DFT results

* TiNi2CuAl2 (space group Amm2), (010) surface, 6.3 Å film: HISS workfunction 4.6 eV
* TaW3N4 (space group P-6m2), (11-20) surface, 7.2 Å film: DFT-PBEsol workfunction 4.5 eV